First-principles data

When Ge_P at the In core of the 30° Shockley partial dislocation in InP (space group F-43m, No. 216) (Burgers vector 1/6⟨112⟩, line along ⟨110⟩, glide plane (111), core structure: glide set, with its core atoms paired along the line, one defect per 16.7 Å of line) is calculated with r2SCAN meta-GGA, the nearest-neighbour distance of Ge in the bulk, charge state -1 is 2.56 Å and the Löwdin charge of Ge in the bulk, charge state -1 is -0.38 e.